Calculated properties

With PET-OMat-S (machine-learned potential), we obtain for Al<sub>4</sub>Au<sub>3</sub>Co (P-3m1, #164) a formation energy of -0.33 eV per atom.

Calculations on Ag<sub>2</sub>W<sub>2</sub>NbTa<sub>3</sub> (Pmm2, #25) with optB88-vdW (remark: doubtful: it includes the strain energy of another functional's geometry) yield a formation energy of 0.19 eV per atom.